monoclinic Se2 Si1 [#14], -2% [010] uniaxial strain; HSE06; calculated band gap 3.2 eV; vs lab value: unstrained Se2 Si1 (phase not stated): band gap = 2.4 eV
A15 V3Pd [Pm-3n], +1.5% uniaxial strain along [111], other dimensions held; HSE06; calculated band gap 0.0 eV; vs lab value: unstrained V3Pd (A15, Pm-3n): band gap = 0 eV (a metal, no gap)
cubic Os1 Ta3 [#223], +0.75% [110] uniaxial strain; HSE06; calculated band gap 0.0 eV
rhombohedral Ba4 Ca1 Te5 [#166], under biaxial strain of +3% in the (0001) plane; mBJ; calculated band gap 2.1 eV
triclinic Ga1 O8 Sc1 V2 [#2]; HSE06; calculated band gap 3.4 eV
Pb2NbIrO6 [P4/mmm], P4/mmm order with 67% unlike pairs; HLE17; calculated band gap 0.3 eV
cubic In1 Pd3 [#221]; MS2; calculated band gap 0.0 eV
rhombohedral Ge1 In2 O6 Pt1 [#146], +1.2% [0001] uniaxial strain; HSE06; calculated band gap 0.0 eV
trigonal Al2 Ge1 Mg1 O6 [#164], under biaxial strain of -2.4% in the (0001) plane; r2SCANh; calculated band gap 2.1 eV
monoclinic Cd1 Hg2 S4 Zn1 [#5]; MN15; calculated band gap 2.8 eV
cubic Ca1 Ge1 Na1 Tl1 [#216], fixed NaCaTlSn cell; HSE06; calculated band gap 0.0 eV
monoclinic Pd1 S2 Si1 Te1 [#12]; HSE06; calculated band gap 1.6 eV
CdO [Fm-3m], -1% biaxial strain in the (001) plane; r2SCAN (remark: doubtful: the gap is so narrow that the bands may be crossed or inverted); calculated band gap 0.1 eV; vs lab value: unstrained CdO (Fm-3m): optical gap = 2.5 eV (direct)
TlRbLi2Te2 [P4mm], on the lattice of CsRbLi2Te2; PBEsol; calculated band gap 1.6 eV
β-berlinite (AlPO4), under biaxial strain of -2% in the (0001) plane; r2SCAN+rVV10; calculated band gap 6.1 eV; vs lab value: unstrained AlPO4 (phase not stated): optical gap = 8.1 eV
75R-SiC; MS-B86bl; calculated band gap 2.1 eV; vs lab value: SiC (6H, P63mc): band gap = 2.9 eV (298 K)